Calculated properties

Q: What does r2SCAN+rVV10 give for the (01-12) surface of NbVF6 in R-3?
A: The specific surface energy is 0.58 J m-2.

Task: estimate the r²SCAN result for the (100) surface of YMgCo2Ni2 in Imm2.
Answer: specific surface energy 1.74 J m-2

Q: What does r²SCAN give for the (111) surface of TaMoB2 in Amm2?
A: The specific surface energy is 2.84 J m-2.

Task: estimate the r²SCAN result for the (21-31) surface of ThMnCo4 in P-6m2.
Answer: specific surface energy 1.95 J m-2

Task: estimate the r²SCAN result for the (111) YPaO4 surface in I41/amd.
Answer: specific surface energy 1.13 J m-2

Task: estimate the r²SCAN result for the (010) As2TeSe2 surface in P21/c.
Answer: specific surface energy 0.06 J m-2

Q: What does r²SCAN give for the (100) trirutile ZnSb2O6 surface?
A: The specific surface energy is 1.33 J m-2.

Q: What does r²SCAN give for the (100) zinc-blende AlSb surface?
A: The specific surface energy is 0.88 J m-2.